First-principles data

According to RPBE//r²SCAN+rVV10, the etch step XeF2(g) → F (on 3 Co) + XeF (on 2 Co) (XeF2 breaking its Xe-F bond) on pristine Co(0001) surface (cell area 0.84 nm²) (remark: not checked against measurements) has a reaction energy (from the separated reactants to the product) of -1.56 eV.

At the r²SCAN+rVV10 level, the reaction Cl* + H* → HCl(g) (recombinative desorption) at the two atoms of one dimer (Si-Cl and Si-H) on otherwise clean Si₀.₂₅Ge₀.₇₅(001) 2×1 surface (surface supercell of 2.51 nm²) (remark: not checked against measurements; one random arrangement of the alloy) shows a reaction energy (to the separated products) of 2.88 eV.

At the optB88-vdW//rev-vdW-DF2 level, CH₃C(CH₂)CH₃* → CH₃C(CH)CH₃* + H* on Ru(10-11) (remark: not checked against measurements) shows a reaction energy (each species adsorbed separately) of -0.33 eV.

According to RPBE//rev-vdW-DF2, the reaction MoO(OH)* → MoO2* + H* on Si-terminated tetragonal MoSi2(112) (remark: this method puts whole depositions too far uphill) has a reaction energy (each species adsorbed separately) of -0.63 eV.

According to r²SCAN+rVV10//rev-vdW-DF2, CH₃C(CH₂)CH₃ ligand transfer from adsorbed Ti(CH₃C(CH₂)CH₃)I3 to the Al-terminated γ-TiAl(110) surface to leave adsorbed TiI₃ (remark: this method puts whole depositions too far uphill; the slab's lower magnetic state isn't used) has a reaction energy (each species adsorbed separately) of -0.29 eV.

At the rev-vdW-DF2 level, *CH₂CHCCH₂ + *O → *CH₂CHCCH + *OH on Ir(211) (remark: not checked against measurements) shows a reaction energy (each species adsorbed separately) of -0.20 eV.

According to r²SCAN+rVV10, the reaction Si-Si + H2O → Si-OH + H-Si of one molecule with one Si-Si bond in hydrogenated amorphous silicon carbide (SiC:H) with 42% H (modelled as Si40C44H60) (at one 2.31 Å bond picked as typical, with the attacked Si bonded to 1 H, 2 C and 1 Si, and the leaving Si to 2 C and 2 Si at angles of 103°, 113° and 114° to the bond) (remark: this method missed its lab check on reaction energies; the glass is a bond-switching model) has a reaction energy (from the free gas and the empty glass, negative if favourable) of 0.30 eV.

At the r²SCAN+rVV10 level, the reaction O-H* + HfCpCl3 → O-Hf(C5H5)Cl2* + HCl (HfCpCl3 = trichloro(cyclopentadienyl)hafnium) at a full inhibitor layer of bis(dimethylamino)dimethylsilane (bound by SiMe2(NMe2)2 + H* → SiC4H12N* + C2H7N; 1.7 per nm²), less one molecule per cell, on amorphous HfO2 with 6.7 OH per nm² (1.19 nm² cell) (remark: not checked against measurements; one patch of a glass that a learned potential made; the separated products may be too high) shows a reaction energy (from the separated reactants to the separated products) of -0.65 eV.

According to RPBE//rev-vdW-DF2, SiH₂Br* dissociation to SiH₂* and Br* on C54-phase TiSi₂(131) with mixed Si/Ti termination (indexed with a < b < c) (remark: not checked against measurements) has a reaction energy (each species adsorbed separately) of -0.95 eV.

According to optB88-vdW//rev-vdW-DF2, the reaction Al(CH3)3Br* → Al(CH3)2Br* + CH3* on Al/Sc-terminated Al3Sc(111) (remark: this method puts whole depositions too far uphill; an adsorbate has partly split) has a reaction energy (each species adsorbed separately) of -0.45 eV.

At the ωB97M-V//r²SCAN+rVV10 level, the reaction CH3* + H* → CH4(g) (recombinative desorption) at two neighbouring atoms of a step's edge (C-CH3 and C-H) on otherwise H-covered 4H-SiC(0001) with bilayer steps (2.62 nm² cell) (remark: not checked against measurements; its electronic state is in doubt) shows a reaction energy (to the adsorbed products, before desorption) of 3.29 eV and a desorption energy of the gaseous product of 0.17 eV.

According to optB88-vdW//r²SCAN+rVV10, the reaction [C2H3O2]* + Hf(NMe2)4 → NMe2* + [C2H3O2]Hf(NMe2)3 (Hf(NMe2)4 = tetrakis(dimethylamido)hafnium) at a full inhibitor layer of acetic acid (bound by AcOH + OH* → C2H3O2* + H2O; 0.7 per nm²) on model SiOCH: methylated a-SiO₂, 2.8 Si-CH₃ nm⁻², 1.4 OH nm⁻² (supercell area of 1.45 nm²) (remark: not checked against measurements; one patch of a glass that a learned potential made; the by-product is still bonded; the slab may have a lower form) has a reaction energy (from the separated reactants to an intermediate that still holds the by-product) of -0.80 eV.